First-principles data

According to PET-OMAD-S (machine-learned potential), a neutral Ti vacancy defect (site 2 of 5) in ordered TiSi0.75Ge0.25 (P2/m) (32-atom cell, from the pure elements) has a formation energy E_f of 1.37 eV.
According to PBE, a neutral O vacancy (3-fold site) in Ti3N2O3 (Cmcm) (48-atom cell, from the pure elements) (remark: doubtful: it includes the strain energy of another functional's geometry) has a formation energy E_f of 4.81 eV.
According to PBEsol, a neutral As vacancy defect in c-boron monoarsenide (54-atom cell, B-rich) (remark: doubtful: it includes the strain energy of another functional's geometry) has a formation energy E_f of 5.51 eV.
According to MACE-MPA-0 (machine-learned potential), a neutral Nb vacancy defect in ordered Ta0.5Nb0.5N (P-6m2) (36-atom cell, from the pure elements) has a formation energy E_f of 2.18 eV.
At the SCAN level, a neutral Ta vacancy defect in ordered Ta0.5Nb0.5P (Imm2) (36-atom cell, from the pure elements) (remark: doubtful: it includes the strain energy of another functional's geometry) shows a formation energy E_f of 4.45 eV.
At the PBEsol level, a neutral Si vacancy defect in PtPdSi (I-4m2) (24-atom cell, from the pure elements) shows a formation energy E_f of 2.32 eV.
According to WC, a neutral O vacancy (3-fold site) in ScInO3 (P63/mmc) (30-atom cell, from the pure elements) (remark: doubtful: it includes the strain energy of another functional's geometry) has a formation energy E_f of 6.49 eV.
At the LDA level, a neutral Te interstitial in Cr2Te3 (dichromium tritelluride) (R-3) (30-atom cell, Te-rich) shows a formation energy E_f of 2.69 eV.
At the PBE+D3 level, neutral antisite Al on the In sublattice in InAlAsSb (R3m) (28-atom cell, from the pure elements) (remark: doubtful: it includes the strain energy of another functional's geometry) shows a formation energy E_f of -0.37 eV.
According to PBEsol+D3(BJ), a neutral Cu interstitial in Ba3AlAs3 (Cmce) (28-atom cell, from the pure elements) (remark: doubtful: it includes the strain energy of another functional's geometry) has a formation energy E_f of 1.02 eV.
At the PBE level, the neutral H interstitial in C15 HfZn2 (Fd-3m) (24-atom cell, Zn-rich) shows a formation energy E_f of -0.12 eV.
According to PBEsol, a neutral In interstitial in ordered InSb0.75As0.25 (P-43m) (32-atom cell, from the pure elements) (remark: doubtful) has a formation energy E_f of 0.99 eV.